DFT results

At the HSE06 hybrid DFT level, CdHfO3 (Cm) shows a computed direct gap E_g,dir of 3.709 eV.
At the DFT (PBEsol) level, Al2LuO6Y (P4/mmm) shows a heat of formation of -3.21 eV/atom.
According to SevenNet-l3i5 (machine-learned potential), C4Mo3Si2Ta3 (P-3m1) has a volume per atom of 12.7 Å3/atom.
According to DFT (PBE), MoReS2Se2 (P3m1) (remark: doubtful: it includes the strain energy of another functional's geometry) has a heat of formation of -0.45 eV/atom.
At the rev-vdW-DF2 level, O2PbSn (P4mm) shows a cell length a of 3.921 Å, a unit cell dimension c of 4.938 Å, a crystal density of 7.830 g/cm3, a mean distance to the closest neighbouring atom of 2.259 Å, a smallest first-neighbour distance of lead of 2.360 Å and a maximum first-shell Pb–neighbour separation r_max of 2.360 Å.
At the MACE-MPA-0 (machine-learned potential) level, CuO4SnSr (I4mm) (remark: without LO-TO splitting) shows a highest-frequency Γ mode without LO–TO splitting of 587 1/cm.
At the DFT (PBE) level, CaO6Sc2Sn (R-3) shows a heat of formation of -2.82 eV/atom.
At the HSE06 hybrid DFT level, C3GeO8 (C2) shows a computed E_g of 6.52 eV.
According to DFT (PBE), Al3PAsSb (Cm) has an average distance from the Al site to its 4 nearest neighbors of 2.523 Å.
At the EAM (force field) level, Ag2CoCu2 (R3m) shows a bulk modulus K of 127 GPa.
At the PET-OMAD-S (machine-learned potential) level, In6N5P (P3m1) ((0001) plane strained biaxially by -0.8%) shows a strain-induced change in total energy of 1.380 meV per atom and an average in-plane stress (σ_xx + σ_yy)/2 (tensile > 0) of -1.649 GPa.
According to optB88-vdW, BrIPb (R3m) ((0001) plane strained biaxially by +1.2%) has a volume per atom of 40.8 Å3/atom.
According to DFT (PBEsol), NiO (R-3m) has a maximum atom-resolved spin moment of 1.263 μB. When NiO (R-3m) is measured, the ordered moment is 2 μB (rhombohedral, for Ni, neutron diffraction).
According to DFT-LDA, ordered Mg0.5Zn0.5Te (P3m1) has a computed direct gap E_g,dir of 1.343 eV.
According to PET-OMat-S (machine-learned potential), Ru2TaTi (P4/mmm) has a Voigt–Reuss–Hill shear modulus of 73.68 GPa, a VRH Young's modulus of 199.3 GPa, an elastic stiffness constant C11 of 327.2 GPa, an elastic stiffness constant C12 of 153.7 GPa, an elastic stiffness constant C13 of 194.4 GPa and an elastic stiffness constant C33 of 288.6 GPa.
At the PET-OMat-S (machine-learned potential) level, ordered Ga0.5Al0.5P (P-4m2) shows a volume per atom of 20.9 Å3/atom.